{"compound": "Zr3Ir2NiZnAl2", "space_group": "Amm2", "system": "on the lattice of Ti3Ir2NiZnAl2", "method": "DFT-r2SCAN", "remark": "doubtful", "λ": 0.589}
{"compound": "Ta₂Nb", "space_group": "Fd3̄m, No. 227", "method": "DFT-r2SCAN", "λ": 0.766, "electron mean free path at 300 K [nm]": 1.733}
{"compound": "AlCuNiIr", "space_group": "F4̄3m, No. 216", "method": "DFT-r2SCAN", "λ": 0.140, "electron mean free path at 300 K [nm]": 18.82}
{"compound": "Mo₅W", "space_group": "C2/m, No. 12", "method": "DFT-PBEsol", "λ": 0.395, "electron mean free path at 300 K [nm]": 12.95}
{"compound": "AgPt₂Y₂", "space_group": "Immm, No. 71", "system": "cell parameters taken from Y₂Pt₂Cu", "method": "DFT-PBEsol", "λ": 0.275, "electron mean free path at 300 K [nm]": 7.786}
{"compound": "MoTiGe₂Si₂", "space_group": "C2, No. 5", "method": "DFT-r2SCAN", "λ": 0.407, "electron mean free path at 300 K [nm]": 5.379}
{"compound": "CuNbTaHf", "space_group": "F4̄3m, No. 216", "method": "DFT-r2SCAN", "λ": 0.493, "electron mean free path at 300 K [nm]": 3.842}
{"compound": "WTi₃CN", "space_group": "Imm2, No. 44", "method": "DFT-r2SCAN", "λ": 0.377, "electron mean free path at 300 K [nm]": 4.771}
{"compound": "VNb₃C₂Si₂", "space_group": "Pm, No. 6", "method": "DFT-r2SCAN", "λ": 0.543, "electron mean free path at 300 K [nm]": 4.496}
{"compound": "LaCaNiCu", "space_group": "Amm2", "method": "DFT-r2SCAN", "λ": 0.618, "electron mean free path at 300 K [nm]": 3.655}
{"compound": "CoMo₃", "space_group": "Cmmm, No. 65", "method": "DFT-r2SCAN", "λ": 0.423, "electron mean free path at 300 K [nm]": 8.067}
{"compound": "GaAuZr", "space_group": "C2/m, No. 12", "method": "DFT-r2SCAN", "λ": 0.660, "electron mean free path at 300 K [nm]": 2.989}
{"compound": "delafossite CoPdO₂", "space_group": "R3̄m, No. 166", "system": "sheared by +3.6% between the [112̄0] and [0001] axes", "method": "DFT-r2SCAN", "λ": 0.061, "electron mean free path at 300 K [nm]": 48.62}
{"compound": "Mo₅Ti₃", "space_group": "Fmmm, No. 69", "method": "DFT-r2SCAN", "λ": 0.722, "electron mean free path at 300 K [nm]": 4.143}
{"compound": "W₇Ge", "space_group": "Pm3̄, No. 200", "system": "cell parameters taken from V₇Ge", "method": "DFT-PBEsol", "λ": 0.534, "electron mean free path at 300 K [nm]": 4.939}
{"compound": "NbW₂TiC₂", "space_group": "Pm, No. 6", "system": "cell parameters taken from TiTa₂NbC₂", "method": "DFT-r2SCAN", "λ": 0.350, "electron mean free path at 300 K [nm]": 6.940}